According to DFT (r2SCAN), TiTa₂Nb₂ (C2/m, monoclinic) has an enthalpy of formation of 0.0 eV/atom.
According to Eliashberg theory (on r²SCAN's linear response, with PBEsol's spin-orbit correction), hafnium lead carbide MAX phase has a γ (r2SCAN, with SOC correction if any) of 4.93 mJ/(mol K²), an anisotropic Eliashberg Tc with the r2SCAN functional (incl. SOC correction, if any) of 0.5 K, an electron-phonon coupling parameter λ_el-ph of 0.41, an isotropic Eliashberg T_c of 0.4 K, an intrinsic London penetration depth from r²SCAN, with any correction for spin-orbit coupling of 47 nm and a r2SCAN superconducting coherence length in the clean limit, including any spin-orbit correction of 1848 nm.
According to r²SCAN+D4, C6H2F4 (P21/c) has an enthalpy of formation of -0.7 eV/atom.
At the DFT (r2SCAN) level, Ta₂ZnGa₂Al₃ (P-4m2, tetragonal) shows a crystal density of 8.64 g/cc, a ΔE vs. competing phases of 19 meV per atom, a cohesive energy of 4.52 eV/atom and a DOS at the Fermi level of 0.243 per eV per atom.
At the DFT (r2SCAN) level, Ti₂CO (I4₁/amd, tetragonal) shows a volume per atom of 10 Å^3/atom.
According to Boltzmann equation in r²SCAN+U, Gd₃CuO₆ (P-1, triclinic) (temperature: 300) has a mode-averaged phonon linewidth normalized by frequency at 300 K in r2SCAN with a Hubbard U correction of 2.6 % and a proportion of κ_lat due to intermode phonon tunnelling at 300 K (Boltzmann transport, r²SCAN+U) of 13.19 %.
At the DFT (r2SCAN) level, Sc₃Te₂Se₂ (C2/m, monoclinic) shows a volume per atom of 25 Å^3/atom.
According to hybrid DFT (HSE06), BiZrO₄ (P-1, triclinic) has a calculated E_g of 2.1 eV.
According to r²SCAN+U, betaII-lithium iron orthosilicate (temperature: 300) has a four-phonon scattering fraction for heat-carrying modes at 300 K from the Boltzmann transport equation with r2SCAN+U of 6.3 % and a phonon mean free path at 50% cumulative lattice thermal conductivity at 300 K (BTE, r2SCAN+U) of 61.2 nm.
According to strained cells' levels (r²SCAN, without spin-orbit coupling), BeZnSn₂As₄ (I-4, tetragonal) has a hole deformation potential of 2.0 eV.
At the DFT (r2SCAN) level, LiCu (Fd-3m, cubic) shows a rigidity modulus of 19 GPa and a Young's modulus (Y) of 51 GPa.
According to hybrid DFT (HSE06), Ca2BiMnO6 (P21/c) has a calculated minimum direct band gap of 0.98 eV and a calculated band gap including spin-orbit coupling of 0.96 eV.
At the r²SCAN+U level, the (0001) face of CsCu₃O₂ (P-3m1, trigonal) shows an IP of 2.6 eV.
At the DD-RSH-CAM with spin-orbit coupling level, MgIn2S4 (Fd-3m) shows a calculated minimum direct energy gap less the fundamental gap with the dielectric-dependent range-separated hybrid DD-RSH-CAM of 0.00 eV.
According to DFT (r2SCAN), Y3Al (P63/mmc) (remark: the magnetic order is undecided) has a net spin moment of 0.3 μB per atom.
According to DFT (r2SCAN), TaVO₅ (Pnma, orthorhombic) has a net spin moment of 0.0 μB per atom.
According to r²SCAN+rVV10, the (102) surface of Ca2HgZnS4 (I-42m) has a specific surface energy of 0.5 J m-2.
Experiment gives ZnS (sphalerite, F-43m) a band gap of 3.6 eV. According to hybrid DFT (HSE06), 10H-zinc monosulfide has a calculated E_g of 3.4 eV.
At the r²SCAN+U level, the (10-2) face of RaMgCrF₇ (P2₁/c, monoclinic) (spin polarization neglected) shows a specific surface energy of 0.6 J m-2.
According to Meep, on r²SCAN with the gap of HSE06, Cu₂HgO₄ (C2/m, monoclinic) has a wire-grid polarizer extinction ratio at 248 nm of 22.5 dB and a WGP transmittance at 248 nm of 45 %.
According to r²SCAN+rVV10, with independent particles, PdTi₃Se₆ (R-3, rhombohedral) has a film k at 365 nm of 1.91 and an optical constant n of the film at a wavelength of 365 nm of 2.57.
At the DFT-PBEsol level, Hf₅GaSn₃ (P6₃/mcm, hexagonal) shows a volume per atom of 20 Å^3/atom.
At the DFT (r2SCAN) level, Fe4Co8GaSi3 (R-3m) shows a crystal density of 7.96 g/cc, a ΔE vs. competing phases of -3 meV per atom, a cohesive energy of 4.97 eV/atom and a DOS at the Fermi level of 0.15 per eV per atom.
According to the bands' velocities (r²SCAN, with PBEsol's spin-orbit correction), Zr₆NiSb₂ (P-62m, hexagonal) has a ħω_p (r²SCAN) of 3.08 eV.
According to phonons alone in r²SCAN, at 300 K, LaZnAl (C2/m) has an electron λ_mfp (300 K, r2SCAN, any SOC correction applied) of 7.8 nm and a phonon-limited electrical resistivity at 300 K of 59.34 μΩ·cm.
According to DFT (r2SCAN), La₅Ni₆In₁₁ (Cmmm, orthorhombic) has a net spin moment of 0.0 μB per atom.
According to r²SCAN+rVV10, the (101) face of ordered HgGe₀.₅Si₀.₅Sb₂ (I-4, tetragonal) has a specific surface energy of 0.5 J m-2.
At the r²SCAN with independent particles and HSE06's gap, where absorption reaches 1 per μm level, ZnMnO₃ (R-3, rhombohedral) (remark: by direct transitions alone, 0.06 eV above the indirect gap) shows an absorption onset (α = 1 μm⁻¹) of 3.42 eV.
According to DFT (r2SCAN), Ho₂Fe₃Al (R-3m, rhombohedral) has an enthalpy of formation of -0.2 eV/atom.
At the an optimally tuned hybrid (PBE-based, with a spin-orbit correction) level, BeSiAsP (Cc, monoclinic) shows a calculated E_g^dir − E_g (optimally tuned hybrid) of 0.00 eV.
According to vdW-DF3-opt2, SrRhBe (P4/nmm, tetragonal) has a net spin moment of 0.0 μB per atom.
According to DFT (r2SCAN), Sc₅NbN₆ (C2/m, monoclinic) has a net spin moment of 0.0 μB per atom.